* bare α-quartz SiO2(0001), closed by siloxane bridges, surface Si atom (bonded to 4 O; 0.6 Å below the surface's top heavy atom; one of 14 alike): HSE06 ΔSCF on r2SCAN+rVV10 geometries (remark: its lab check passed, but had no case like this) Si 2p3/2 XPS binding energy on the vacuum scale with single-line experimental calibration 108.94 eV, Si 2p3/2 binding energy shift relative to the substrate peak -0.09 eV
* bare Pnma-NiSi(010) (shortest cell edge along b), Si atom (bonded to H and 3 Cl, and to Si of the surface) of intact adsorbed SiHCl3, adsorbed at a surface density of 0.89 × 10¹⁴ per cm²: PBEsol ΔSCF on r2SCAN+rVV10 geometries (remark: its lab check passed, but had no case like this; the thin slab distorts; the surface is metastable, as it has a lower form; at best metastable, as a reacted form is lower) BE(Si 2p3/2) relative to the Fermi edge with single-line experimental calibration 101.24 eV, Si 2p3/2 binding energy shift relative to the substrate peak 1.48 eV
* dimerized Si(100) (2×1) with a monolayer of H, one on each dimer atom, surface Si atom (bonded to H and 2 Si, and to O of the adsorbate; level with the adsorbate-free surface's top heavy atom) beside reacted SOCl2 (split into ClOS (on Si) and Cl (on Si)), adsorbed at a surface density of 0.85 × 10¹⁴ per cm²: PBEsol ΔSCF on r2SCAN+rVV10 geometries (remark: its lab check passed, but had no case like this; other products may be lower) E_B(Si 2p3/2) (adsorbate-free surface E_vac = 0, calibrated to one experimental line) 104.94 eV, Si 2p3/2 binding energy shift relative to the substrate peak 0.95 eV
* CoSi₂(111) without adsorbates, its outer trilayer consisting of one Co plane between two Si planes, surface Si atom (bonded to 3 Co and 3 Si, and to Cl of the adsorbate; level with the adsorbate-free surface's top heavy atom) beside reacted SiH2Cl2 (split into ClH2Si (on Co and Si) and Cl (on Co and Si)), adsorbed at a surface density of 0.91 × 10¹⁴ per cm²: RPBE ΔSCF on r2SCAN+rVV10 geometries (remark: its lab check passed, but had no case like this; other products may be lower) BE(Si 2p3/2) relative to the Fermi edge with single-line experimental calibration 99.69 eV, Si 2p3/2 binding energy shift relative to the substrate peak 0.19 eV
* a-Si₃N₄ surface at coverages of 4.3 nm⁻² for NH₂ and 4.3 nm⁻² for NH, surface Si atom (bonded to 3 N, and to O of the adsorbate; 2.3 Å below the adsorbate-free surface's top heavy atom) beside reacted Mo(CO)6 (turned into C6H2MoNO6 (with NH2 from the slab, on Si)), adsorbed at a surface density of 0.86 × 10¹⁴ per cm²: r2SCAN ΔSCF on r2SCAN+rVV10 geometries (remark: its lab check passed, but had no case like this; one small patch, and a learned potential made the glass; the surface is metastable, as it has a lower form; other products may be lower) E_B(Si 2p3/2) (adsorbate-free surface E_vac = 0, calibrated to one experimental line) 105.46 eV, Si 2p3/2 binding energy shift relative to the substrate peak 0.23 eV, initial-state contribution to the Si 2p3/2 core-level shift relative to the substrate peak 0.11 eV, final-state contribution to the Si 2p3/2 core-level shift relative to the substrate peak 0.12 eV
* bare Ru(0001), Si atom (in C3H7Cl2Si; bonded to C and 2 Cl, and to Ru of the surface) of reacted Si(nPr)Cl3 (split into C3H7Cl2Si (on Ru) and Cl (on Ru)), coverage 0.99 per nm²: RPBE ΔSCF on r2SCAN+rVV10 geometries (remark: its lab check passed, but had no case like this; other products may be lower) BE(Si 2p3/2) relative to the Fermi edge with single-line experimental calibration 100.76 eV
* bare C54-phase TiSi₂(001), Si atom (bonded to 2 H and 2 I) of intact adsorbed SiH2I2, adsorbed at a surface density of 0.64 × 10¹⁴ per cm²: r2SCAN ΔSCF on r2SCAN+rVV10 geometries (remark: its lab check passed, but had no case like this; the thin slab distorts; the surface is metastable, as it has a lower form; at best metastable, as a reacted form is lower) BE(Si 2p3/2) relative to the Fermi edge with single-line experimental calibration 101.13 eV, Si 2p3/2 binding energy shift relative to the substrate peak 2.15 eV, initial-state contribution to the Si 2p3/2 core-level shift relative to the substrate peak 2.46 eV, final-state contribution to the Si 2p3/2 core-level shift relative to the substrate peak -0.31 eV